DFT results

According to PBE+D3(BJ), WMoS3Se (space group P3m1) (-1.6% biaxial strain in the (0001) plane) has a perpendicular strain ε$_{⊥}$ along the (0001) normal of 0.561 %. At the PBE level, 2H-ZnS (-0.5% (0001) biaxial strain) shows a perpendicular strain ε$_{⊥}$ along the (0001) normal of 0.291 %. According to PBEsol, rhombohedral Sc$_{2}$InGaO$_{6}$ (space group R3, rhombohedral) (-1.2% (0001) biaxial strain) has a perpendicular strain ε$_{⊥}$ along the (0001) normal of 1.191 %. According to PBE, rhombohedral MgZnTi$_{2}$O$_{6}$ (space group R3, rhombohedral) (+1% (0001) biaxial strain) has a perpendicular strain ε$_{⊥}$ along the (0001) normal of -0.710 %.